## orthorhombic radium silver tin sulfide RaAg2SnS4 (I222, #23), neutral v_Sn center, 32-atom cell, chemical potentials of the pure elements
PBEsol results
remark: doubtful
formation enthalpy: 5.00 eV

## Ni5Ge3 (P63/mcm), neutral Ni vacancy (8-fold site), 32-atom cell, Ni-rich
MS-B86bl results
remark: doubtful: it includes the strain energy of another functional's geometry
formation enthalpy: 0.52 eV

## orthorhombic In5GaP5As (Pmm2, #25), neutral P_i center, 24-atom cell, chemical potentials of the pure elements
r2SCAN+D3(BJ) results
remark: doubtful: it includes the strain energy of another functional's geometry
formation enthalpy: 2.86 eV

## triclinic ordered Cd0.625Hg0.25Zn0.125S (P1, #1), neutral Cd_i center, 32-atom cell, chemical potentials of the pure elements
GAM results
remark: doubtful: it includes the strain energy of another functional's geometry
formation enthalpy: 1.77 eV